First-principles data

When a manganese–aluminum defect pair (Mn_Ga–Al_Ga) in GaN (charge -1, spin 5/2, about C1 symmetry, nucleus: Mn with 4 N at 2.07 to 2.08 Å, part of the defect and with the most spin) is calculated with DD-PBE0 on HSE06 geometries (remark: transition-metal guests' couplings missed their lab check; the orbital term is left out, and may be large), the isotropic hyperfine constant a of ⁵⁵Mn is -104 MHz and the axial hyperfine constant b(⁵⁵Mn) (A∥ = A_iso + 2b) is 0.28 MHz.